Computed values

alpha-quartz GeO2 (space group P3121), Y on Ge's site next to interstitial H, charge 0, C1 symmetry / r2SCAN / bond length H-O (at the defect, 72-site cell, one k-point): 0.987 Å / distance H···O (to the nearest acceptor that the defect's H faces, 72-site cell, one k-point): 1.925 Å / net spin moment: 0 μB
A-La2O3, nearest-neighbor Y(La)–H(i) pair, charge state +1, C1 symmetry / HSE06 at r2SCAN's lattice / bond length H-O (at the defect): 0.973 Å / distance H···O (to the nearest acceptor that the defect's H faces): 1.944 Å